Computed values

Calculations on F_O in low-density a-InGaZnO₄ (5.24 g/cm³) (charge -1, as a fluoride ion, with two electrons trapped near it, with F bonded to Ga at 1.88 Å, In at 2.37 Å) with DFT-r2SCAN (remark: a learned potential made the glass; in a larger cell the conduction band may take its electrons; the ion has left its site, so it's more like an interstitial near a neutral vacancy) yield an ω_max of the defect (harmonic, host fixed) of 442 1/cm and an AIM charge q(F) of that atom of -0.81 e. With r2SCAN+rVV10, we obtain for the reaction [C4H10O3Si]H* + Ru(EtCp)2 → [C4H10O3Si]Ru(EtCp)* + EtCpH (Ru(EtCp)2 = bis(ethylcyclopentadienyl)ruthenium) at a full inhibitor layer of butyltrihydroxysilane (bound by Si(nBu)(OH)3 → SiC4H11O3* + H*; 2.8 per nm²), less one molecule per cell, on SiOCH model surface of methylated a-SiO₂ (2.8 Si-CH₃/nm², 1.4 OH/nm²) (A = 1.45 nm² per cell) (remark: not checked against measurements; an unconfirmed saddle; one patch of a glass that a learned potential made; the slab may have a lower form) an energy of the transition state with respect to the separated reactants of 0.89 eV and an ETS − EIS, with the adsorbed state as initial state (IS) of 1.79 eV. With r2SCAN-D4//ωB97X-D3(BJ), we obtain for the gas-phase ion-pair formation e⁻ + SiH2(OMe2) → SiH(OMe2)⁺ + H⁻ + e⁻ (remark: not checked against measurements) a thermochemical threshold at 0 K of 8.62 eV. Calculations on gaseous Ge(allyl)2 (name: bis(allyl)germanium) with binary-encounter-Bethe (BEB) theory on Hartree-Fock orbitals with an ωB97M-V threshold (remark: not checked against measurements) yield a total electron impact ionisation cross-section at 8 eV of 0.0260 Å², a total electron impact ionisation cross-section at 10 eV of 0.790 Å², a total electron impact ionisation cross-section at 12 eV of 2.05 Å², a total electron impact ionisation cross-section at 15 eV of 4.10 Å², a total electron impact ionisation cross-section at 20 eV of 7.99 Å² and a total electron impact ionisation cross-section at 30 eV of 13.7 Å². Calculations on the gas-phase dissociative ionization e⁻ + SiMe2(OSiMe3) → SiMe2 + OSiMe3⁺ (rearranged) + 2 e⁻ with ωB97M-V//ωB97X-D3(BJ) (remark: not checked against measurements) yield a thermochemical threshold at 0 K of 10.36 eV. With PBE0-D3(BJ), we obtain for the gas-phase reaction SiMe(NMe2)3 + H2O → Si(NMe2)3(OH) + CH4 a reaction enthalpy at 298 K of -108.9 kJ/mol and a reaction entropy change at 298 K, 1 bar of -6 J/(mol K). Calculations on the N-F pair (NO–FO) in monoclinic hafnium oxide (P2₁/c) (charge +1, spin 1/2, on the O site with 3 Hf at a mean 2.08 Å and the O site with 3 Hf at a mean 2.08 Å, about C1 symmetry, nucleus: O with 3 Hf at 2.03 to 2.15 Å, 2.72 Å from the atom with the most spin) with DFT-HSE06 (remark: this charge is never the stable one) yield a p-orbital spin population in the atom's PAW sphere of 0.036 electrons. With TASK, we obtain for a stack of HfO2/SiO2 on Si(001) (model 2) (interface 1, the upper (001) face of Si against SiO2) (remark: one small model of the interface; the same calculation in HSE06 missed its lab check) a hole barrier from Si into amorphous SiO₂ (VBM of Si minus VBM of amorphous SiO₂) of 3.73 eV and a conduction band step going from Si up to amorphous SiO₂ of 3.76 eV. With DFT-r2SCAN, we obtain for the O-O pair (Oᵢ–Oᵢ) in bixbyite indium oxide (Ia-3) (charge state -2) a q_Bader(O) for one atom 2.4 Å from the defect center (higher of 2 distinct values at this distance) of -0.72 e, a Bader charge of one In atom 2.9 Å from the defect center of 1.96 e, a Bader charge of one O atom 3.3 Å from the defect center of -1.28 e, a Bader charge of one In atom 3.5 Å from the defect center of 1.96 e, a Bader charge of one O atom 3.5 Å from the defect center of -1.28 e and a Bader charge of one In atom 4.0 Å from the defect center of 1.97 e. Calculations on an H atom (of a hydroxyl; nearest O at 0.975 and 2.18 Å; its O has In at 2.13 Å (which has 6 O), In at 2.18 Å (6 O), In at 2.25 Å (6 O)) at interstitial H (charge +1; as a hydroxyl; nearest metals In at 2.4 Å, In at 2.5 Å, In at 2.6 Å, Ga at 3.1 Å and In at 3.1 Å) in amorphous mixed oxide of indium, gallium and zinc in the atomic proportions 3:1:1 with HSE06 on r2SCAN geometries (remark: such values missed their lab check, which had only other elements; a learned potential made the glass) yield a C_Q(²H) of 0.270 MHz and an electric-field-gradient (EFG) asymmetry η of 0.01. With HSE06 ΔSCF on r2SCAN+rVV10 geometries, we obtain for an F atom (bonded to Si of the surface) of reacted SiMe3F (split into C3H9Si (on Si) and F (on Si)) on clean Si(100)-p(2×2) with buckled dimers (surface coverage 0.85 nm⁻²) (remark: its lab check passed, but had no case like this; other products may be lower) a F 1s core-level binding energy (CLBE, from the surface's pre-adsorption vacuum level, aligned to one measured peak) of 690.34 eV. With rev-vdW-DF2, we obtain for the reaction Mo((CH3)3CN)2(N(CH3)2)2* → Mo((CH3)3CN)(N(CH3)2)2* + (CH3)3CN* on Mo(111) (remark: this method missed its lab check) an energy barrier for the surface reaction from the adsorbed initial state of 0.15 eV and an ETS relative to the gas-phase reactant of -4.62 eV. Calculations on the aqueous-phase complexation reaction Hf(OH)₄(H₂O)₂ + HSO₃⁻ + H⁺ ⇌ Hf(SO₃)(OH)₂(H₂O)₃ + H₂O (ligand, in any protonation state: sulfite) with r2SCAN-D4/SMD//B3LYP-D4 with 12 explicit outer waters (remark: not checked against measurements, and ωB97M-V/SMD's mean absolute error on binding constants is 1.8 log units) yield a logarithmic equilibrium constant log K at 25 °C of 7.0. With RPBE//r2SCAN+rVV10, we obtain for the clean RuAl(110) surface (surface area of 1.00 nm² per cell) (remark: r2SCAN+rVV10's magnetism here may be an artefact) a Φ of 4.58 eV. Calculations on Hf on W's site beside a vacancy of S in free-standing monolayer 2H-WS2 with r2SCAN+rVV10 with spin–orbit coupling (remark: such values missed their lab check) yield an ε(0/-) − Ev of 0.50 eV, an Ec − ε(0/-) of 1.21 eV, a vacuum-aligned ε(0/-1) of -5.23 eV, an ε(-/2-) − Ev of 1.49 eV, an Ec − ε(-/2-) of 0.22 eV and a vacuum-aligned ε(-1/-2) of -4.23 eV. With PBEsol (partly with r2SCAN force constants) + T-matrix and Boltzmann transport, we obtain for an Al dopant on an In site (AlIn) in indium nitride (neutral charge state, defect density 1×10²⁰ cm⁻³) (remark: the same calculation in r2SCAN missed its lab check; the host's gap nearly or wholly closes in this functional) a ⟨τph-def⁻¹⟩ at 0.5 THz (mass difference only) of 0.012 ns⁻¹, a ⟨τph-def⁻¹⟩ at 1 THz (mass difference only) of 0.18 ns⁻¹, a ⟨τph-def⁻¹⟩ at 1.5 THz (mass difference only) of 0.86 ns⁻¹, a ⟨τph-def⁻¹⟩ at 2 THz (mass difference only) of 2.5 ns⁻¹, a ⟨τph-def⁻¹⟩ at 3 THz (mass difference only) of 20 ns⁻¹ and a ⟨τph-def⁻¹⟩ at 4 THz (mass difference only) of 50 ns⁻¹. Calculations on the aqueous cleavage of the Sn-O bond of Sn(CH3)(OH)2-OSn(OH)2CH3 (a cluster model of a tin-oxo resist) by H2PO4⁻ (3 additional explicit H₂O, etchant at 1 mol L⁻¹, path starting with binding of the new group at the metal center) with r2SCAN-D4/SMD//B3LYP-D4 (remark: this method missed its lab check; in ωB97M-V/SMD it lies below a neighboring minimum, so is no barrier from that side; includes the metal's uptake of water; the metal may hold too few waters; forms with a further bridge, which can be much lower, were left out) yield a relative free energy of the second transition structure (H transfer) at 25 °C, with the sum of the isolated reactants set to zero of -53.6 kJ/mol. With ωB97M-V//ωB97X-D3(BJ), we obtain for the gas-phase reaction MoOCl4 + Si(OH)(CH3)(OSiH3)2 → MoO(OSi(CH3)(OSiH3)2)Cl3 + HCl (second reactant: a molecular model of a silanol beside a methyl; surface modeled: a low-k organosilicate) (remark: not checked against measurements) a H(TS) − H(separated reactants) at 298 K on the singlet (S = 0) surface of -5.1 kJ/mol. With scalar-relativistic MP2, we obtain for the Na–Nb pair (neutral atoms, isolated) (ΔE = E_pair − ΣE_atom, lowest electronic state identified) (remark: not checked against measurements) a potential energy of interaction with the atoms 0.6 Å apart of 511.0 eV, a potential energy of interaction with the atoms 0.7 Å apart of 295.8 eV, a potential energy of interaction with the atoms 0.8 Å apart of 183.3 eV, a potential energy of interaction with the atoms 0.9 Å apart of 120.5 eV, a potential energy of interaction with the atoms 1 Å apart of 82.24 eV and a potential energy of interaction with the atoms 1.1 Å apart of 56.91 eV. With r2SCAN+rVV10, we obtain for Gd,Ge-codoped t-ZrO₂ (P42/nmc) with 6.25% Gd and 3.12% Ge on the cation sublattice and 1.56% of O sites vacant for charge compensation (σ = 0, single SQS configuration, Zr₂₉Gd₂GeO₆₃) (remark: not checked against measurements) a BH of 202 GPa and a Hill shear modulus, GH of 71 GPa. Calculations on rock salt AlN with Be on 2.08% of the cation sites and O on 2.08% of the anion sites (stress-free, one quasi-random Al47BeN47O cell) with r2SCAN+rVV10 yield an average effective coordination number of O of 5.3 and a d_mean(O), bond length of 2.032 angstrom. Calculations on wurtzite Zn0.67Mg0.33O with Li on 8.33% of the cation sites and compensating vacancies on 4.17% of the O sites (stress-free, one quasi-random Zn28Mg16Li4O46 cell) with DFT-HSE06 (remark: not checked against measurements) yield an open-circuit longitudinal sound velocity along the c axis of 6.65 km/s. Calculations on interstitial H at the coincidence interface of Al₃Sc(111) with O-terminated α-quartz SiO₂(0001) (one solute per 0.87 nm² of interface, lattice-matched at 3:4 surface cells with a 30° twist, mismatch strain of 1.7% and 1.7% taken up by SiO₂) with DFT-r2SCAN (remark: not checked against measurements; an idealized interface, with no sites tried inside the SiO2; the partner has distorted; a lower structure may exist) yield a ΔE_seg for the preferred segregation site, vs an interstitial site in bulk Al₃Sc (<0 = bound) of -1.41 eV. With r2SCAN ΔSCF, we obtain for the H-B pair (Hᵢ–B(Ge)) in zincblende Si₀.₅Ge₀.₅ (an ordered alloy, charge 0, atom: B with 1 H at 1.35 Å and 3 Si at 2.07 Å, part of the defect) (remark: such values missed their lab check, which had only other elements; one k-point can split like atoms by about 0.3 eV) an initial-state contribution to the B 1s core-level shift relative to substitutional B on the Ge site in charge state -1 of 0.85 eV. Calculations on an O atom (bonded to 2 Si at 1.62 Å with an angle of 132°; 5.5 Å into the amorphous SiO2 from the interface) in a stack of nitrided SiO₂ on the (11-20) face of 4H-SiC with DFT-HSE06 (remark: one small model of the interface) yield a ground-state IAO charge of O of -0.92 e. Calculations on an In atom (bonded to 6 O at 2.08 to 2.42 Å) in amorphous In-Ga oxide (In:Ga = 1:1) (defect-free, quenched sample 4) with r2SCAN with semicore states (remark: such values missed their lab check, which had only other elements; a learned potential made the glass) yield a QCC C_Q for In-115 of -286 MHz. With LAK on r2SCAN geometries, we obtain for a Zn atom (bonded to 4 O; 2.19 Å from the defect) at an O vacancy (charge +2; the missing O was bonded to 3 In and 2 Zn; nearest metals Zn at 2.2 Å, In at 2.4 Å, In at 2.4 Å, Zn at 2.4 Å and In at 2.6 Å) in a-In-Zn-O (cation ratio In:Zn = 1:2) (remark: such values missed their lab check; a learned potential made the glass; the sign means little, as η is near 1) a C_Q (e²qQ/h) of ⁶⁷Zn of -12.5 MHz. With harmonic transition-state theory on rev-vdW-DF2, we obtain for CH₃CC* → CH₂CC* + H* on the Si-terminated NiSi₂(111) surface (remark: this method missed its lab check on barriers) a 200 °C forward rate constant, log10(k/s⁻¹) of 0.7, a 300 °C forward rate constant, log10(k/s⁻¹) of 2.7, a 400 °C forward rate constant, log10(k/s⁻¹) of 4.1 and a log10 kb (s⁻¹ per site, unit coverages) at 300 °C of 4.5. Calculations on wurtzite AlN with Nd on 16.7% of the cation sites (stress-free, one quasi-random Al40Nd8N48 cell, single domain) with r2SCAN+rVV10 (remark: this method missed its lab check) yield a piezoelectric tensor component d33 of 6.3 pm/V, a piezoelectric tensor component d31 of -3.0 pm/V, a piezoelectric tensor component d15 of -5.7 pm/V and a d33,f piezo coefficient of a clamped thin film (c-axis direction) of 4.24 pm/V. With ωB97M-V//PBE0-D3(BJ), we obtain for the gas-phase reaction Ga(NMe2)2 → Ga(NMe2) + NMe2 (remark: not checked against measurements) a BDE_298 of 96.3 kJ/mol, a Gibbs energy change on reaction at 298 K and 1 bar of 46 kJ/mol, a Gibbs energy change on reaction at 500 K and 1 bar of 11 kJ/mol and a Gibbs energy change on reaction at 700 K and 1 bar of -23 kJ/mol. Calculations on gaseous Hf(MeCp)⁺ (singlet, cation of: (methylcyclopentadienyl)hafnium) with ωB97M-V//ωB97X-D3(BJ) (remark: a ground state's spin is unsure; spin-contaminated) yield an Eel(S = 1) − Eel(S = 0) of 0.15 eV. With DD-PBE0 on r2SCAN+rVV10 geometries, we obtain for a rocksalt MgO/BeO (111) superlattice (sublayers of 5 and 1 cation planes, respectively, stress-free C2/m structure) (remark: not checked against measurements) a calculated band gap Eg of 8.23 eV.